## RhSrZn2 (R-3m)
DFT (r2SCAN) results
Im ε_inter at ħω = 3 eV: 7.2
Im ε_inter at ħω = 5 eV: 2.9

## La4NSSe2 (P2/m)
r²SCAN+rVV10 results
Im ε_inter at ħω = 3 eV: 2.7
Im ε_inter at ħω = 5 eV: 5.8

## HfRh2P2 (P-3m1)
DFT (r2SCAN) results
Im ε_inter at ħω = 3 eV: 14
Im ε_inter at ħω = 5 eV: 11

## Ge2LaMgMn (I-4m2)
DFT (r2SCAN) results
Im ε_inter at ħω = 3 eV: 13
Im ε_inter at ħω = 5 eV: 9.5

## La2O5Se2Ta2 (I4/mmm)
DFT (r2SCAN) results
Im ε_inter at ħω = 0.5 eV: 8.1
Im ε_inter at ħω = 0.75 eV: 11
Im ε_inter at ħω = 1 eV: 7.8
Im ε_inter at ħω = 1.25 eV: 5.7
Im ε_inter at ħω = 1.5 eV: 3.8
Im ε_inter at ħω = 2 eV: 1.3

## AlGa8Zn2 (C2/m)
DFT (r2SCAN) results
Im ε_inter at ħω = 3 eV: 13
Im ε_inter at ħω = 5 eV: 2.9

## Ag8In3La (P3m1)
DFT (r2SCAN) results
Im ε_inter at ħω = 3 eV: 6.8
Im ε_inter at ħω = 5 eV: 3.7

## CPt2Ta4 (Fd-3m)
DFT (r2SCAN) results
Im ε_inter at ħω = 3 eV: 14
Im ε_inter at ħω = 5 eV: 12

## PdAl2 (Fm-3m)
DFT (r2SCAN) results
Im ε_inter at ħω = 3 eV: 2.8
Im ε_inter at ħω = 5 eV: 6.1

## ErGe2Ni (Immm)
DFT (r2SCAN) results
Im ε_inter at ħω = 0.5 eV: 45
Im ε_inter at ħω = 0.75 eV: 24
Im ε_inter at ħω = 1 eV: 21
Im ε_inter at ħω = 1.25 eV: 24
Im ε_inter at ħω = 1.5 eV: 23
Im ε_inter at ħω = 2 eV: 19

## Sc2SnZn16 (R3m)
DFT (r2SCAN) results
Im ε_inter at ħω = 0.5 eV: 62
Im ε_inter at ħω = 0.75 eV: 54
Im ε_inter at ħω = 1 eV: 49
Im ε_inter at ħω = 1.25 eV: 39
Im ε_inter at ħω = 1.5 eV: 36
Im ε_inter at ħω = 2 eV: 34

## N8Nb3Sc3Ti (R-3m)
DFT (r2SCAN) results
Im ε_inter at ħω = 0.5 eV: 23
Im ε_inter at ħω = 0.75 eV: 12
Im ε_inter at ħω = 1 eV: 8.9
Im ε_inter at ħω = 1.25 eV: 5.6
Im ε_inter at ħω = 1.5 eV: 4.4
Im ε_inter at ħω = 2 eV: 7.9